{"compound": "triclinic Sn6Te4S5", "space_group": "P1", "method": "PET-OMAD-S (machine-learned potential)", "remark": "doubtful: it includes the strain energy of another functional's geometry", "alloy formation enthalpy from the R-3m parent compounds Sn2Te3 and Sn2S3 [meV atom⁻¹]": 26.29}